First-principles data

PBEsol run on α-cristobalite SiO2(101) surface with 4.9 single silanol groups per nm², band of the Si-O stretch of OH bonded to Si (mixed with the bend of OH bonded to Si; motion of the slab's own bonds; 5 modes per cell) at the reacting site before the step O-H* + HfBr4 → O-HfBr3* + HBr, in-plane cell area of 1.6 nm² (remark: not checked against measurements) finished: per-cell infrared absorption intensity for light polarized normal to the surface = 270 km/mol
HSE06 on r2SCAN geometries run on amorphous InGaZnO4 of low density (5.24 g/cm³), In atom (neighbours O at 2.06, 2.16, 2.18, 2.19, 2.24 and 2.28 Å; nearest metal Zn at 3.01 Å; 4.04 Å from the defect) at an O vacancy (charge +1; the missing O was bonded to 1 Ga and 2 Zn; nearest metals Ga at 1.5 Å, Zn at 1.8 Å, Zn at 2.1 Å, Zn at 3.4 Å and Ga at 3.6 Å) (remark: a learned potential made the glass; this form is never the stable one in HSE06) finished: s-like net spin within the atom's PAW radius = 0.003 electrons, atomic p spin population (PAW sphere) = 0.003 electrons, on-site d spin population (PAW sphere) = 0.001 electrons
HSE06 run on rhombohedral yttrium oxide fluoride, B at an interstitial site (remark: a lower state may be missing; the host's gap may be too narrow; this method missed its lab check) finished: (+3/+1) defect level above the top of the valence band = 4.45 eV, (+3/+1) defect level below the bottom of the conduction band = 2.18 eV, (+1/0) defect level above the top of the valence band = 4.70 eV, (+1/0) defect level below the bottom of the conduction band = 1.93 eV, (−2/−3) defect level above the top of the valence band = 5.77 eV, (−2/−3) defect level below the bottom of the conduction band = 0.86 eV
r2SCAN-D4//ωB97X-D3(BJ) run on gas-phase dissociative ionization e⁻ + SnH2Me2 → SnH2Me + CH3⁺ + 2 e⁻ (remark: not checked against measurements) finished: thermodynamic threshold energy at 0 K = 12.83 eV
r2SCAN with HSE06 band edges + a polaron self-interaction correction run on zircon-type ZrSiO4, Sc on the Zr site (remark: a charge may not be stable; this method missed its lab check on levels) finished: zero-phonon line for electron capture in charge state 0 = 5.56 eV, lattice relaxation energy for electron capture by the 0 charge state = 1.06 eV, average vibrational quantum for electron capture by a centre of charge 0 = 76 meV, lower-bound Huang-Rhys factor for capture of an electron by the defect with charge 0 = 14.0, classical NMP barrier (e⁻ capture, initial charge state 0) = 4.76 eV, emission linewidth at room temperature for electron capture by the 0 charge state = 0.71 eV
PBEsol run on Mo-terminated A15 Mo3Al(001) / 7 atomic planes of Ta-terminated rock-salt TaN(111) / Mo-terminated A15 Mo3Al(001) junction, bottom layer first, near-coincidence cell with 5, 15 and 5 surface unit cells, strain no more than 2.1%, twist angles between neighbouring crystals' close-packed directions θ_1 = 13°, θ_2 = 13° (remark: the same calculation in r2SCAN missed its lab check; an idealized interface; a lower structure may exist) finished: work of adhesion between TaN and upper Mo3Al = 4.46 J/m^2
LDA run on polar orthorhombic (Pca21) Hf0.5Zr0.5O2 with Sb on 6.25% of the cation sites and compensating vacancies on 1.56% of the O sites, stress-free, one quasi-random Hf15Zr15Sb2O63 cell, single domain, axis 1 the long one and 3 along the polarization as counted from fluorite (remark: not checked against measurements) finished: piezoelectric tensor component e33 = -1.45 C/m², piezoelectric tensor component e31 = -1.24 C/m², piezoelectric tensor component e32 = -1.45 C/m², piezoelectric tensor component e15 = -0.20 C/m², piezoelectric tensor component e24 = 0.70 C/m²
PBE0-D3(BJ)//ωB97X-D3(BJ) run on dissociative electron attachment to gas-phase Ru(C2H4)(CO)3 producing Ru(C2H4)(CO)2⁻ and CO (remark: not checked against measurements) finished: thermodynamic threshold energy at 0 K = 0.14 eV
r2SCAN ΔSCF on r2SCAN+rVV10 geometries run on O-covered Mo(110) (0.50 ML, threefold sites, 2×1), O atom (in C5MoO5; bonded to C, and to Mo of the surface; O-C 1.25 Å, O-surface Mo 2.17 Å) of reacted Mo(CO)6 (split into C5MoO5 (on Mo and O) and CO (on Mo)), areal coverage of 0.89 per square nanometer (remark: not checked against measurements; other products may be lower) finished: shift in oxygen 1s binding energy, referred to the vacuum level by adding the adsorbate-free surface's work function, from that of oxygen bonded to carbon in molybdenum hexacarbonyl vapor = -3.77 eV, initial-state part of the O 1s shift (relative to O bonded to C in gaseous hexacarbonylmolybdenum, after adding the adsorbate-free surface's work function) = -0.71 eV, final-state (screening) part of the O 1s shift (relative to O bonded to C in gaseous hexacarbonylmolybdenum, after adding the adsorbate-free surface's work function) = -3.06 eV
LC-ωPBE-D3(BJ)/SMD//B3LYP-D4 run on Si-N cleavage reaction in silicon nitride wet etching by aqueous OH⁻ (model cluster Si(NH2)3-NHSiF3), with 3 extra explicit water molecules and 1 M etchant, via an associative route (remark: this method missed its lab check; the change with temperature is unreliable; ωB97M-V's Si-N barriers are far below those from measured etch rates) finished: log10(k_Eyring/s⁻¹) per bond at 80 °C with 1 mol/L etchant = 0.2
ωB97X-D3(BJ) run on product complex of the gas-phase protolysis Rh(C2H4)2(acac) + CH3OH → Rh(C2H4)2(CH3O) + Hacac, singlet; Hacac: acetylacetone (enol), acac: acetylacetonate finished: Rh–O separation for the bond that undergoes scission in the reaction = 2.18 Å, rhodium-oxygen bond order from Mayer analysis for the bond that the reaction breaks = 0.17, H–O separation for the bond that undergoes scission in the reaction = 3.89 Å, hydrogen-oxygen bond order from Mayer analysis for the bond that the reaction breaks = 0.00, r(Rh–O) for the bond made in the reaction = 1.97 Å, MBO(Rh–O) for the bond formed during the reaction = 0.56
ωB97M-V//PBE0-D3(BJ) run on gas-phase reaction GaBr3 + H2S → GaBr2(SH) + HBr (remark: not checked against measurements; the saddle lies below the separated products; the barrier from the reactants' complex may be much higher) finished: H_TS − ΣH(separated reactants) at 298 K, one step = 26.6 kJ/mol, one-step Gibbs activation energy at 298 K and 1 bar with respect to the free reactants = 70 kJ/mol, one-step Gibbs activation energy at 500 K and 1 bar with respect to the free reactants = 100 kJ/mol, one-step Gibbs activation energy at 700 K and 1 bar with respect to the free reactants = 130 kJ/mol